Calculated properties

Crystal; Symmetry; experiment; Theory; Result
Cu3Mo4O12; Im-3; -; DFT-PBEsol; net spin moment 0.00 μB per atom
tetragonal Na6AgCl8; I4/mmm; -; DFT-r2SCAN; "D_calc 2.52 g/cm3; atomisation energy per atom 3.09 eV/atom"
ThOF2; C2/m; ThOF2 (phase not stated): formation enthalpy -1665.2 kJ/mol (298 K); DFT-r2SCAN; formation enthalpy -4.30 eV/atom
Rb2AgIBr2; Pnma; -; HSEsol; cell volume per atom 36.7 Å³ per atom
orthorhombic boron oxyfluoride; P2_12_12_1; B3O3F3 (phase not stated): formation enthalpy -2454 kJ/mol (298.15 K, solution calorimetry); r²SCAN+rVV10; formation enthalpy -2.76 eV/atom
rhombohedral Al3P3N8; R-3m; -; DFT-PBE; formation enthalpy -0.58 eV/atom
Co(OH)Cl; P63mc; -; r²SCAN+rVV10; cell volume per atom 12.2 Å³ per atom
monoclinic RbAu2Br6Cl; Cc; -; r²SCAN+rVV10; net spin moment 0.00 μB per atom